According to PBE, a Pb dopant on a Ba site (Pb_{Ba}) in cubic perovskite RuBaO3 (Pm-3m, No. 221) (1 out of 7) has a density of states within about 0.4 eV of the Fermi level of 0.644 states/eV per atom, a spin polarisation near the Fermi level of -0.55 %, a net spin moment of the cell of 9.55 μB and a largest spin moment on one atom of 0.965 μB.
According to r2SCAN, an Al dopant on a Ga site (Al_{Ga}) in rhombohedral GaInSe3 (R32, No. 155) (1 out of 6) has a lattice constant a of 6.724 Å, a lattice constant c of 18.08 Å, a mean distance from the doped site to its 6 nearest neighbours of 2.588 Å and a change in volume per atom of -0.393 %.
According to PBE+D4, a neutral Te vacancy in BaTe2 (I4/mcm) (24-atom cell, Ba-rich) (remark: doubtful: it includes the strain energy of another functional's geometry) has a defect formation energy of -1.69 eV.
According to PBE+D3, trigonal ordered HgGaSe1.5Te0.5 (P3m1, No. 156) has a density of states within about 0.4 eV of the Fermi level of 0.430 states/eV per atom.
At the PBE level, a neutral missing Li atom (v_{Li}) (2-fold site) in α-Li3N (+1% biaxial strain in the (0001) plane, 32-atom supercell) shows a net spin moment of the cell of 1 μB and a largest spin moment on one atom of 0.312 μB.
At the PET-OMAD-S+D3(BJ) (machine-learned potential) level, orthorhombic PbCsCl3 (Pnma, No. 62) shows an energy of formation of -1.64 eV per atom.
According to vdW-DF-C09, monoclinic Al5GaPSb2As3 (Pm, No. 6) has a hole mass (harmonic mean over directions) of 0.183 m_e.
At the LDA level, BiTaSe4 (P2/m) (remark: doubtful: it includes the strain energy of another functional's geometry) shows an energy of formation of -0.49 eV per atom.
According to optB88-vdW, A15 Nb3Sn (Pm-3n) has a density of states within about 0.4 eV of the Fermi level of 1.182 states/eV per atom.
According to r²SCAN+D3(BJ), a N dopant on an O site (N_{O}) (site 3 of 3) in rhombohedral ordered Mg0.6Zn0.4O (R-3m, No. 166) (1 out of 20) has a net spin moment of the cell of 1 μB and a largest spin moment on one atom of 0.476 μB.
At the MACE-MPA-0 (machine-learned potential) level, orthorhombic NiPdPtFe (Pmmm, No. 47) shows a bulk modulus of 193 GPa.
According to optB88-vdW, the (110) facet of tetragonal SiO2 (I-4, No. 82) (12.5 Å slab) has an electron affinity of 4.46 eV. In the lab, SiO2 (amorphous) shows an electron affinity of 0.9 eV (300 K, approximate).
At the MACE-MPA-0 (machine-learned potential) level, monoclinic Al2VMn3B4 (Cm, No. 8) shows a volume of 9.3 Å³ per atom.
According to PBE+D3(BJ), the (001) facet of cubic KF (Fm-3m, No. 225) (13.6 Å slab) has an ionization potential of 5.97 eV. When KF (Fm-3m) is measured, the ionisation energy is 10.44 eV (photoelectric threshold).
At the GLLB-SC level, triclinic Mo3Se2S4 (P1, No. 1) shows a hole mass (harmonic mean over directions) of 0.784 m_e.
At the PBEsol level, a neutral missing O atom (v_{O}) (site 1 of 2) in orthorhombic ordered Ge0.5Si0.5O2 (C222_1, No. 20) (24-atom supercell, elemental reference states) (remark: doubtful: it includes the strain energy of another functional's geometry) shows a defect formation energy of 3.89 eV.
According to PBE, the (001) surface of Cu2Sb (P4/nmm) (18.5 Å film) (remark: doubtful) has a density of states within about 0.2 eV of the Fermi level of 0.383 states/eV per atom.
According to r2SCAN, a Sb dopant on a Zn site (Sb_{Zn}) (next to 1 Se and 3 Te) in rhombohedral ordered ZnSe0.5Te0.5 (R3m, No. 160) (1 out of 14) has a net spin moment of the cell of 0.926 μB and a largest spin moment on one atom of 0.222 μB.
At the PBEsol level, the (010) facet of orthorhombic FeCo (Cmmm, No. 65) (12.0 Å slab) shows a work function of 5.05 eV.
At the PBEsol level, the (110) surface of LiTiO2 (P4/mmm) (4.2 Å film) shows a density of states within about 0.2 eV of the Fermi level of 0.340 states/eV per atom.
At the WC level, the (11-20) facet of hexagonal AuPt (P-6m2, No. 187) (12.5 Å slab) shows a density of states within about 0.2 eV of the Fermi level of 0.610 states/eV per atom.
At the r²SCAN+D3(BJ) level, portlandite CaH2O2 shows a mean electron mass of 0.49 electron masses.
According to PBEsol, monoclinic Sn2GeC3Si4 (Cm, No. 8) has an energy of formation of 0.32 eV per atom.
According to PBE, monoclinic ordered NiGe0.5Si0.5 (P2_1/m, No. 11) has a density of states at the Fermi level of 0.269 states/eV per atom.
According to PBEsol, Na2InAl (I-4m2) has a volume of 22.4 Å³ per atom.
At the MACE-MPA-0 (machine-learned potential) level, the (001) surface of rock-salt GeC (Fm-3m) (4.3 Å film) shows a surface energy of 0.15 J/m².
At the SCAN level, a neutral missing Ge atom (v_{Ge}) (next to 4 Ge) in monoclinic Ge2SiC (Cm, No. 8) (32-atom supercell, elemental reference states) (remark: doubtful: it includes the strain energy of another functional's geometry) shows a defect formation energy of 0.66 eV.
According to PBE, the (001) facet of rock-salt PbS (Fm-3m, No. 225) (17.5 Å slab) (remark: doubtful: it includes the strain energy of another functional's geometry) has a surface energy of 0.14 J/m².
According to PET-MAD-S 1.6 (machine-learned potential), rhombohedral ordered GaAl0.5In0.5S3 (R3, No. 146) has a transverse speed of sound in a polycrystal of 2.742 km/s and an elastic Debye temperature of 344.6 K.
At the PBE level, the (10-10) facet of hexagonal FeTe (7.1 Å slab) shows a net moment of 1.08 μB per atom.
At the PBEsol level, the (11-20) facet of rhombohedral In2ScYN4 (R-3m, No. 166) (8.3 Å slab) shows a work function of 3.81 eV.
At the PBEsol level, a 2D sheet of ordered W0.5Mo0.5SeS0.5Te0.5 (remark: doubtful) shows an electron affinity of 4.13 eV.